{"formula": "Y6CSe5", "sg": "C2/m", "case": "neutral Se vacancy (site 2 of 3), 36-atom cell", "xc": "DFT (r2SCAN)", "mean outward relaxation of the nearest neighbours around the defect [Å]": -0.081, "maximum change in position of a host atom [Å]": 0.098}
{"formula": "Cs3PdH5", "sg": "P4/mbm", "case": "neutral H vacancy (6-fold site), 36-atom cell", "xc": "DFT (r2SCAN)", "mean outward relaxation of the nearest neighbours around the defect [Å]": 0.066, "maximum change in position of a host atom [Å]": 0.111}